Simulation summary

Calculations on a single Zr self-diffusion hop by the vacancy mechanism in zirconium monosilicide (ZrSi) (space group Cmcm, #63) (3.38 Å jump with fractional vector -0.5, -0.21, -0.5) with r2SCAN + a wind-force scattering model (remark: this method missed its lab check; its sign is often wrong in transition metals) yield an electron-wind coefficient K, the wind's effective charge times the resistivity (negative if pushed along the electron flow) (current along the jump) of 172 μΩ cm, an electron-wind coefficient K, the wind's effective charge times the resistivity (negative if pushed along the electron flow) (current along a) of 334 μΩ cm, an electron-wind coefficient K, the wind's effective charge times the resistivity (negative if pushed along the electron flow) (current along b) of 104 μΩ cm and an electron-wind coefficient K, the wind's effective charge times the resistivity (negative if pushed along the electron flow) (current along c) of 92 μΩ cm.